[ωB97M-V//r2SCAN+rVV10] InCl3 adsorbed on Si(100)-(2×1), with one H on each dimer atom, coverage 0.85 per nm², reacted: 1 of its Cl on 1 Si, its In on 1 Si, inserted into a surface bond, and in the surface 1 Si-Si bond opened (remark: not checked against measurements; counts from the monomer, though the vapour can be largely dimers; other products may be lower): reaction energy for chemisorption from the gas, with reaction at the surface (negative = exothermic) = -1.04 eV
[RPBE-D3//r2SCAN+rVV10] butanal adsorbed on dried amorphous SiO2, with strained, exposed Si and 1.4 free OH per nm², coverage 0.69 per nm², reacted: its O on 1 Si, 1 of its C on 1 O, inserted into a surface bond, and in the surface 1 Si-O bond opened (remark: the same calculation in r2SCAN+rVV10 missed its lab check; one small patch, and a learned potential made the glass; the surface is metastable, as it has a lower form; other products may be lower): reaction energy for chemisorption from the gas, with reaction at the surface (negative = exothermic) = -2.01 eV
[RPBE-D3//r2SCAN+rVV10] Hf(NMe2)4 adsorbed on hydroxylated monoclinic HfO2(-111), with 2.3 terminal OH and 2.3 bridging OH per nm², coverage 0.76 per nm², reacted: split into HfC6H18N3 (on Hf and O) and C2H7N (with H from the surface, unbound), 1 Hf-N bond opened (remark: not checked against measurements; other products may be lower): reaction energy for chemisorption from the gas, with reaction at the surface (negative = exothermic) = -3.41 eV
[rev-vdW-DF2//r2SCAN+rVV10] HF on hydroxylated m-ZrO2(-111) (2.3 terminal OH, 2.3 bridging OH, 2.3 H2O per nm²), coverage 0.75 per nm², reacted: split into F (on Zr) and H (on O), 1 F-H bond opened (remark: not checked against measurements; other products may be lower): reaction energy for chemisorption from the gas, with reaction at the surface (negative = exothermic) = -1.57 eV
[HSE06-D3//r2SCAN+rVV10] SiH2 precursor or reactant on a fluorinated α-Al2O3(0001) surface with 15.3 bridging fluorine atoms per nm², coverage 0.73 per nm², reacted: SiH2F (with F from the surface, on Al) (remark: not checked against measurements; other products may be lower): reaction energy for chemisorption from the gas, with reaction at the surface (negative = exothermic) = -0.74 eV
[rev-vdW-DF2] trimethylsilyl chloride adsorbed on the bare (110) surface of RuAl, coverage 1.00 per nm², reacted: split into SiC2H6 (on Ru), CH3 (on Ru) and Cl (on Al and Ru), 1 Si-C and 1 Si-Cl bonds opened (remark: the same calculation in r2SCAN+rVV10 missed its lab check; other products may be lower): reaction energy for chemisorption from the gas, with reaction at the surface (negative = exothermic) = -1.93 eV
[rev-vdW-DF2//r2SCAN+rVV10] AlMe2(OiPr) adsorbed on bare rutile TiO2(110), coverage 0.87 per nm², reacted: split into AlC4H10O (on O and Ti) and CH3 (on Ti), 1 Al-C bond opened (remark: not checked against measurements; depends on the slab's thickness; counts from the monomer, though the vapour can be largely dimers; other products may be lower): reaction energy for chemisorption from the gas, with reaction at the surface (negative = exothermic) = -2.63 eV